With r2SCAN, we obtain for Zr5CTe3 in Pnma a surface energy weighted by Wulff facet area fractions of 0.63 J/m2, a fractional area of the dominant set of symmetry-equivalent faces on the Wulff polyhedron of 46 %, an equilibrium morphology flatness of 2.06, a particle elongation (Gibbs–Wulff construction) of 1.24, an equilibrium morphology sphericity of 0.83 and an E$_{form}$ (5 nm NP) of -0.727 eV/atom.
With r²SCAN+rVV10, we obtain for zirconium(IV) chloride in P2$_1$/c, no. 14 a surface energy weighted by Wulff facet area fractions of 0.16 J/m2, a fractional area of the dominant set of symmetry-equivalent faces on the Wulff polyhedron of 35 %, an equilibrium morphology flatness of 1.49, a particle elongation (Gibbs–Wulff construction) of 1.49, an equilibrium morphology sphericity of 0.86 and an E$_{form}$ (5 nm NP) of -2.107 eV/atom.
With r²SCAN+rVV10, we obtain for CsNb$_{16}$Si$_4$Te$_8$Se$_8$ in P4/m, no. 83 a surface energy weighted by Wulff facet area fractions of 0.24 J/m2, a fractional area of the dominant set of symmetry-equivalent faces on the Wulff polyhedron of 56 %, an equilibrium morphology flatness of 1, a particle elongation (Gibbs–Wulff construction) of 7.73, an equilibrium morphology sphericity of 0.64 and an E$_{form}$ (5 nm NP) of -0.821 eV/atom.
With PBEsol, we obtain for MgZn$_2$N$_2$ in P$\bar{3}$m1, no. 164 (face: (0 0 1)) a surface energy weighted by Wulff facet area fractions of 0.99 J/m2, a fractional area of the dominant set of symmetry-equivalent faces on the Wulff polyhedron of 32 %, an equilibrium morphology flatness of 1.49, a particle elongation (Gibbs–Wulff construction) of 1, an equilibrium morphology sphericity of 0.90 and an E$_{form}$ (5 nm NP) of -0.175 eV/atom.